CH₃CH₂CH₂CH₃* dissociating to CH₃CH₂CH₂CH₂* + H* on Al/Cu-terminated η2-CuAl(001) (b < c < a) / rev-vdW-DF2 (remark: this method missed its lab check) / activation barrier relative to the adsorbed reactant: 1.42 eV / transition-state energy referenced to the vapour-phase reactant: 1.02 eV
reaction SiH₃N(CH₃)₂* → SiH₂N(CH₃)₂* + H* on Si-terminated Mo₃Si(110) precovered with 3.7 N(CH₃)₂ per nm², 1.35 nm² cell / optB88-vdW//rev-vdW-DF2 (remark: the same calculation in rev-vdW-DF2 missed its lab check on clean surfaces' barriers; the layer rearranges into a higher form than its reference, and a lower one may exist; the search may have missed a lower arrangement of the layer) / activation barrier relative to the adsorbed reactant: 0.19 eV / TS energy shift, covered minus clean surface, gas-referenced: 0.79 eV
Al(N(CH₃)₂)3* → Al(N(CH₃)₂)2* + N(CH₃)₂* on the Al-terminated (100) surface of RuAl with 22.3 Ru/nm² preadsorbed, 1.61 nm² cell / optB88-vdW//rev-vdW-DF2 (remark: the same calculation in rev-vdW-DF2 missed its lab check on clean surfaces' barriers; the program warned about an electronic state; the search may have missed a lower arrangement of the layer) / activation barrier relative to the adsorbed reactant: 0.73 eV / transition-state energy referenced to the vapour-phase reactant: -3.75 eV / TS energy shift, covered minus clean surface, gas-referenced: -1.48 eV
Si₂H₆(a) → SiH₃SiH₂(a) + H(a) on the Ru(0001) surface with a preadsorbed fluorine density of 11.8 atoms/nm², 1.02 nm² cell / rev-vdW-DF2 (remark: this method missed its lab check on clean surfaces' barriers; it may split as it lands; the barrier may be too high, as the path starts above the reactants' lowest state; an earlier saddle may be higher) / activation barrier relative to the adsorbed reactant: 0.82 eV
SiH₂OH(ads) → SiH₂(ads) + OH(ads) on Mo₅Si₃(110) with Si termination / RPBE//rev-vdW-DF2 / activation barrier relative to the adsorbed reactant: 0.90 eV
reaction Rh(cyclo[CH2CHCHCHCHCH])(EtCp)* → Rh(EtCp)* + cyclo[CH2CHCHCHCHCH]* on Rh(100) / optB88-vdW//rev-vdW-DF2 (remark: the same calculation in rev-vdW-DF2 missed its lab check; an adsorbate's ring lies on the surface, and has nearly left its metal; the barrier may be far too high, as the path may not begin at the reactant's lowest pose) / activation barrier relative to the adsorbed reactant: 0.76 eV
CH₂CCCCH* fragmentation step giving CH₂CCC* + CH* on a CoSi₂(110) slab with an Co/Si mixed termination / r²SCAN+rVV10//rev-vdW-DF2 (remark: the same calculation in rev-vdW-DF2 missed its lab check; the surface itself rearranges) / activation barrier relative to the adsorbed reactant: 1.39 eV
Al(C2H5)2(Cp)* ⟶ Al(C₂H₅)₂* + (Cp)* on Al/Rh-terminated RhAl (110) / RPBE//rev-vdW-DF2 (remark: an adsorbate's ring lies on the surface, and has nearly left its metal) / activation barrier relative to the adsorbed reactant: 0.54 eV
reaction Mo((CH3)3CN)2(N(CH3)2)2* → Mo(CH3C(CH2)(CH3)N)((CH3)3CN)(N(CH3)2)2* + H* on Mo/Si-terminated tetragonal MoSi2(110) / optB88-vdW//rev-vdW-DF2 (remark: the same calculation in rev-vdW-DF2 missed its lab check) / activation barrier relative to the adsorbed reactant: 0.93 eV / transition-state energy referenced to the vapour-phase reactant: -2.35 eV
H atom transfer from adsorbed CH₃N(CH₂)CH₂ to the Al-terminated NiAl(100) surface, leaving CH₃N(CH)CH₂* / rev-vdW-DF2 (remark: this method missed its lab check) / activation barrier relative to the adsorbed reactant: 1.20 eV
bond scission in adsorbed C₂H₆ to give 2 CH₃* on Pt(111) / r²SCAN+rVV10//rev-vdW-DF2 (remark: the same calculation in rev-vdW-DF2 missed its lab check) / activation barrier relative to the adsorbed reactant: 2.25 eV / transition-state energy referenced to the vapour-phase reactant: 1.87 eV
Ti(CH₃)Cl₃* splitting into TiCl₃* and CH₃* on the (111) facet of C54-TiSi₂, Si-terminated, with 17.6 H per nm² preadsorbed, 1.36 nm² cell / rev-vdW-DF2 (remark: this method missed its lab check on clean surfaces' barriers; the surface itself rearranges; the layer rearranges into a higher form than its reference, and a lower one may exist; it may split as it lands; the layer has a lower arrangement that the search missed; the barrier may be far too high, as the path may not begin at the reactant's lowest pose; the search may have missed a lower arrangement of the layer; may include a further rebuilding of the surface; only an estimate, as no saddle converged) / activation barrier relative to the adsorbed reactant: 0.76 eV
the reaction MoO2(acac)2* → MoO2(acac)* + acac* on Mo(321) precovered with 7.8 O per nm², 1.67 nm² cell, acac: acetylacetonate / rev-vdW-DF2 (remark: this method missed its lab check on clean surfaces' barriers; DFT didn't follow the whole path) / activation barrier relative to the adsorbed reactant: 0.92 eV / transition-state energy referenced to the vapour-phase reactant: -2.64 eV
the reaction Si2Cl6* → SiCl2SiCl3* + Cl* on Co/Si-terminated CoSi(100) precovered with 3.4 PF3 per nm², 1.17 nm² cell / optB88-vdW//rev-vdW-DF2 (remark: the same calculation in rev-vdW-DF2 missed its lab check on clean surfaces' barriers) / activation barrier relative to the adsorbed reactant: 0.15 eV / transition-state energy referenced to the vapour-phase reactant: -1.10 eV / TS energy shift, covered minus clean surface, gas-referenced: 0.57 eV
reaction SiHCl3* → SiHCl2* + Cl* on Si-terminated PtSi(011) (axes b < a < c) precovered with 6.3 Cl per nm², 1.58 nm² cell / optB88-vdW//rev-vdW-DF2 (remark: the same calculation in rev-vdW-DF2 missed its lab check on clean surfaces' barriers; the barrier may be too high, as the path starts above the reactants' lowest state; the surface itself rearranges) / activation barrier relative to the adsorbed reactant: 2.35 eV / transition-state energy referenced to the vapour-phase reactant: 1.90 eV
the reaction SiF4* → SiF3* + F* on Si-terminated HfSi(210) (axes b < c < a) / r²SCAN+rVV10//rev-vdW-DF2 (remark: the same calculation in rev-vdW-DF2 missed its lab check; DFT didn't follow the whole path) / activation barrier relative to the adsorbed reactant: 0.16 eV / transition-state energy referenced to the vapour-phase reactant: -0.33 eV
the reaction H2O2* → OOH* + H* on Ir(111) precovered with 7.8 Cl per nm², 1.03 nm² cell / RPBE//rev-vdW-DF2 (remark: the layer rearranges into a higher form than its reference, and a lower one may exist; the search may have missed a lower arrangement of the layer; a reactant or product has no intact minimum; the reactant is unbound in this method, so this means little) / activation barrier relative to the adsorbed reactant: 1.07 eV
chlorine transfer to the surface (Al(CH₃)₂Cl* → Al(CH₃)₂* + Cl*) on θ-CuAl₂(001) with Al termination and an initial I adatom density of 6.8 nm⁻², 1.46 nm² cell / optB88-vdW//rev-vdW-DF2 (remark: the same calculation in rev-vdW-DF2 missed its lab check on clean surfaces' barriers; the saddle has no imaginary mode on a rigid slab; the surface itself rearranges) / activation barrier relative to the adsorbed reactant: 0.71 eV
F atom transfer from adsorbed AlClF to the Al-terminated Ni₂Al₃(101̄1) surface, leaving AlCl* / RPBE//rev-vdW-DF2 / activation barrier relative to the adsorbed reactant: 0.31 eV
reaction Hf(cyclo[CCHCHCHCH])(NH)Cl* → Hf(cyclo[CCHCHCHCH])Cl* + NH* on Hf/N-terminated HfN(100) / r²SCAN+rVV10//rev-vdW-DF2 (remark: the same calculation in rev-vdW-DF2 missed its lab check) / activation barrier relative to the adsorbed reactant: 2.08 eV
reaction cyclo[CH(SiI₂)CHCHCHCH]* → cyclo[CH(SiI)CHCHCHCH]* + I* on Si-terminated ZrSi₂(021) (axes c < a < b) / RPBE//rev-vdW-DF2 (remark: the saddle is mainly another motion than the bond's breaking; the top lies below the separated reactants or products) / activation barrier relative to the adsorbed reactant: -0.01 eV
transfer of one hydrogen atom from Ni(CH₂CHCH₂)₂* to the surface, leaving Ni(CH₂CHCH₂)(CH₂CHCH)*, on I-modified NiSi(111) (Ni/Si-terminated, 5.2 preadsorbed I/nm²), 1.16 nm² cell / r²SCAN+rVV10//rev-vdW-DF2 (remark: the same calculation in rev-vdW-DF2 missed its lab check on clean surfaces' barriers; the layer rearranges into a higher form than its reference, and a lower one may exist) / activation barrier relative to the adsorbed reactant: 1.09 eV / transition-state energy referenced to the vapour-phase reactant: -0.04 eV / TS energy shift, covered minus clean surface, gas-referenced: 2.28 eV
splitting of surface-bound Si₃H₈ into adsorbed SiH₃SiHSiH₃ and one hydrogen adatom on the silicon-terminated (111) face of NiSi₂ precovered with 15.6 nickel atoms per square nanometer, 1.15 nm² cell / rev-vdW-DF2 (remark: this method missed its lab check on clean surfaces' barriers; an adsorbate has partly split; it may split as it lands; the barrier may be far too high, as the path may not begin at the reactant's lowest pose) / activation barrier relative to the adsorbed reactant: 0.51 eV
the reaction ScI3* → ScI2* + I* on Al/Sc-terminated Al3Sc(111) precovered with 10.3 H per nm², 1.16 nm² cell / rev-vdW-DF2 (remark: this method missed its lab check on clean surfaces' barriers; the barrier may be too high, as the path starts above the reactants' lowest state; the saddle has no imaginary mode on a rigid slab) / activation barrier relative to the adsorbed reactant: 0.81 eV / transition-state energy referenced to the vapour-phase reactant: -1.99 eV / TS energy shift, covered minus clean surface, gas-referenced: 0.91 eV